Calculations on Pca2_1 HfO$_{2}$:(La,Al) with 3.12% La and 3.12% Al on the cation sublattice and 1.56% charge-compensating V_O on the O sublattice (0 GPa, one Hf$_{30}$LaAlO$_{63}$ quasirandom supercell, spatially uniform +P to −P switching, cross-plane oxygen motion through Pbcm) with HSE06 on r²SCAN+rVV10 geometries (remark: not checked against measurements) yield a ferroelectric switching energy barrier of 178.3 meV per formula unit.

With DFT-r2SCAN, we obtain for the 13 non-hydroxyl O atoms (those within 4 Å of the defect) at interstitial H (charge +1; as a hydroxyl; nearest metals Ga at 2.2 Å, Zn at 2.4 Å, Zn at 2.5 Å, Zn at 2.6 Å and Ga at 2.7 Å) in amorphous Ga-Zn-O with Ga:Zn = 1:1 (remark: not checked against measurements; a learned potential made the glass; without the cell's charged background, about 0.2 eV higher per unit of positive charge) a site-averaged initial-state O 1s CLBE shift relative to the same sites without the defect of 0.12 eV.

With RPBE on r²SCAN geometries, we obtain for copper incorporated on the aluminum sublattice (CuAl) in cubic NiAl (Pm$\bar{3}$m, cubic) (remark: not checked against measurements) a solution energy of Cu relative to bulk Cu and bulk Al of 1.11 eV.

With optB88-vdW//rev-vdW-DF2, we obtain for CHCO(ads) on W(110) (remark: the same calculation in rev-vdW-DF2 missed its lab check) an E$_{form}$ (ref. CH$_{4}$(g), H$_{2}$O(g), H$_{2}$(g)) of 0.95 eV.

Calculations on thermal ALD of IrAl on Al/Ir-terminated IrAl(110) from Ir(Me-amd)(CO)2, then AlI3, then H2 (doses: 10 Pa for 2 s then 100 Pa for 10 s then 100 Pa for 10 s, with 5 s purges, Me-amd: N,N'-dimethylacetamidinate) with a mean-field microkinetic model on r²SCAN+rVV10//rev-vdW-DF2 (worse than guessing on published processes) (remark: this model missed its lab check; growth from the precursor alone may be false; the precursor already loosens a ligand as it lands; the model has no sink for the precursor's carbon, so any that stays limits growth; unlimited, CVD-like growth from an endless supply of gas, with solid C favoured) yield a net Al loading per cycle at T = 200 °C of 6.5 atoms/nm², a net Ir loading per cycle at T = 200 °C of 6.5 atoms/nm², a net Al loading per cycle at T = 300 °C of 300 atoms/nm², a net Ir loading per cycle at T = 300 °C of 300 atoms/nm², a net Al loading per cycle at T = 400 °C of 3400 atoms/nm² and a net Ir loading per cycle at T = 400 °C of 3400 atoms/nm².

With HSE06 ΔSCF on r²SCAN+rVV10 geometries, we obtain for a surface Hf atom (bonded to 5 O, and to Cl of the adsorbate; 0.8 Å below the adsorbate-free surface's top heavy atom; Hf-O 1.93 to 2.33 Å, Hf-adsorbate Cl 2.77 Å; one of 2 alike) beside reacted BCl3 (split into BCl2 (on Hf and O) and Cl (on Hf)) on bare monoclinic-phase HfO$_{2}$ (001) substrate (at a coverage of 0.95/nm²) (remark: its lab check passed, but had no case like this; the surface is metastable, as it has a lower form; its calibration, in a metal, may not carry over; other products may be lower; less sure for a transition metal in a compound) a Hf 4f7/2 core-electron binding energy (CEBE) from the adsorbate-free substrate's vacuum level on a scale anchored to one measured line of 22.41 eV.

With DFT-HSE06, we obtain for a complex of aluminum incorporated on the gallium sublattice and nitrogen incorporated on the oxygen sublattice (AlGa–NO) in monoclinic InGaZnO$_{4}$ (P2/m, monoclinic) (Ga and Zn ordered in rows, charge +2, spin 1/2, on the O site with 2 Ga and 2 Zn at a mean 1.99 Å, about Cs symmetry, nucleus: Al with 4 O at 1.76 to 2.04 Å and 1 N at 1.85 Å, part of the defect, 1.85 Å from the atom with the most spin) (remark: the isotropic part lacks core polarization) a ²⁷Al principal hyperfine constant A$_{ii}$ (smallest in magnitude) of -13.2 MHz, an intermediate-magnitude principal component of A(²⁷Al) of -15.1 MHz and a largest-magnitude principal component of A(²⁷Al) of -16.6 MHz.

Calculations on randomly placed Ta vacancies in TaC (Fm-3m) (2.9 per 100 lattice sites, or 6% of the Ta sites) with DFT-PBEsol yield a shortest Ta–Ta distance of 2.99 angstrom, a shortest Ta–C distance of 2.09 angstrom and a shortest C–C distance of 3.03 angstrom.

With ωB97X-D3(BJ), we obtain for the reactant complex of the gas-phase reaction Al(CH3CH(CH3)O)(CH3)2 + cyclo[NHSiH2NHSiH2] → Al(cyclo[NSiH2NHSiH2])(CH3CH(CH3)O)(CH3) + CH4 (singlet; second reactant: a molecular model of a silazane ring of two Si; surface modeled: silicon nitride) a Hirshfeld charge of the first reactant fragment of -0.25 e.

With B2GP-PLYP-D3(BJ)//ωB97X-D3(BJ), we obtain for the gas-phase dissociative ionization e⁻ + GaMeBr2 → GaMeBr⁺ + Br + 2 e⁻ (remark: not checked against measurements) a thermodynamic threshold energy at 0 K of 10.60 eV.

With r²SCAN+rVV10, we obtain for the reaction Ru(EtCp)2 → C14H17Ru* + H* (by C-H scission; Ru(EtCp)2 = bis(ethylcyclopentadienyl)ruthenium) at a full inhibitor layer of butanethiol (bound by BuSH → C4H9S* + ½ H2; 5.9 per nm²) on bare (110) face of molybdenum (cell footprint 1.54 nm²) (remark: not checked against measurements; from a constrained structure, not a true saddle; the inhibitors move aside, over an unknown barrier) an E$_{TS}$ relative to the separated reactants of 4.16 eV, an E$_{a}$ from the adsorbed state of 4.68 eV and a transition-state energy difference between the inhibited and uninhibited surfaces (inhibited − uninhibited, each at its best site) of 7.26 eV.

With DFT-r2SCAN, we obtain for Sc impurity at the (11$\bar{2}$1) symmetric tilt boundary with [1$\bar{1}$00] tilt axis in hexagonal close-packed Ru (solute replacing Ru at 3.2 Å from the GB plane, coverage of 1 atom per 0.84 nm²) (remark: this method missed its lab check) a ΔE$_{seg}$ (bulk Ru substitutional reference, negative = exothermic segregation) of -0.10 eV.

With optB88-vdW//rev-vdW-DF2, we obtain for Ti(HF)(NH)F* dissociation into Ti(NH)F* and HF* on the N/Ti-terminated TiN(100) surface (remark: the same calculation in rev-vdW-DF2 missed its lab check; freeing the products takes more than this barrier; a reactant or product has no intact minimum) a forward barrier E$_{a}$,fwd, referenced to the adsorbed reactant of 0.19 eV.

Calculations on AlMe3 adsorbed on amorphous Si2N2O with 1.7 NH2, 3.4 OH and 3.4 NH per nm² (coverage 0.85 per nm², intact) with RPBE-D3//r²SCAN+rVV10 (remark: not checked against measurements; one small patch, and a learned potential made the glass; the surface is metastable, as it has a lower form) yield an adsorption energy referenced to half a gas-phase Al2Me6 dimer of -0.77 eV.

With DFT-r2SCAN, we obtain for polar orthorhombic (Pca21) HfO2 with Nd on 6.25% of the cation sites and compensating vacancies on 1.56% of the O sites ((111) film at 0% biaxial strain, one quasi-random Hf30Nd2O63 cell) (remark: not checked against measurements) an a-axis length of 5.270 angstrom, a unit-cell parameter b of 5.057 angstrom and a cell length c of 5.104 angstrom.

With DFT-r2SCAN, we obtain for Ag at the Σ9 symmetric tilt grain boundary with [1$\bar{1}$0] tilt axis and (114) habit plane in fcc Cu (solute replacing Cu at 3.6 Å from the GB plane, coverage of 1 atom per 1.08 nm²) (remark: this method missed its lab check) a ΔE$_{seg}$ (bulk Cu substitutional reference, negative = exothermic segregation) of -0.15 eV.